## Heusler ZrNi2Ga (space group Fm-3m, no. 225)
PBEsol+DMFT results
largest lasting moment of a d shell in the paramagnet: 0.101 μB
largest instantaneous moment of a d shell: 1.015 μB
mass enhancement of the quasiparticles: 1.280

## ZrInSn2 (space group P4/mmm, no. 123)
mBEEF results
remark: doubtful: it includes the strain energy of another functional's geometry
formation energy: -0.29 eV per atom

## PtS (space group P4_2/m, no. 84), Mg_Pt center (site 3 of 3), 1 in 16
PBEsol results
substitution energy: -1.50 eV

## NiTa2O6 (space group P4_2/mnm, no. 136), Ca_Ta center, 1 in 8
HISS results
remark: doubtful
theoretical widest gap near the Fermi level: 1.333 eV
theoretical gap between filled and empty levels: 0.390 eV